Computed values

* Ga2PSb (P4/mmm), on the lattice of In2PSb: r2SCAN mean NN distance 2.907 Å, average Ga-site bond length (6 nearest neighbors) 2.914 Å
* LiS2Sc (P3m1, no. 156), +2% equibiaxial strain in (0001), other strain components zero: PBE+D3(BJ) mean NN distance 2.409 Å, shortest Sc–neighbor distance in the first coordination shell 2.312 Å, distance from Sc to its farthest first-shell neighbor 2.815 Å
* AlCd3 (P4/mmm, no. 123), at the lattice parameters of Ga3Al: PBE mean NN distance 2.907 Å, average Cd-site bond length (12 nearest neighbors) 2.965 Å
* TaTi3Si3Ge (Pm), +1.2% shear strain between [100] and [010]: PBEsol mean NN distance 2.574 Å, shortest Ta–neighbor distance in the first coordination shell 2.576 Å, distance from Ta to its farthest first-shell neighbor 2.944 Å
* Sb2Se2SnTe2, sheet, +0.8% uniaxial strain along the shortest lattice vector: r2SCAN mean NN distance 2.927 Å, distance between the outermost atomic planes 11.09 Å, shortest Sb–neighbor distance in the first coordination shell 2.974 Å, distance from Sb to its farthest first-shell neighbor 3.024 Å, transverse in-plane strain ε_trans -0.187 %
* AsGaNi2 (Pmc21, no. 26), +3% [010]/[001] shear strain: PBE mean NN distance 2.363 Å, shortest Ga–neighbor distance in the first coordination shell 2.371 Å, distance from Ga to its farthest first-shell neighbor 2.584 Å
* Ge2HfO6Si (P4/mmm, no. 123), at the lattice parameters of Ge2HfTiO6: PBE mean NN distance 2.041 Å, average Si-site bond length (6 nearest neighbors) 1.910 Å
* CuPt-ordered AsGa2P (R3m, no. 160), ε = +2% along [11-20], all other strain components zero: PBE mean NN distance 2.418 Å, shortest As–neighbor distance in the first coordination shell 2.462 Å, distance from As to its farthest first-shell neighbor 2.493 Å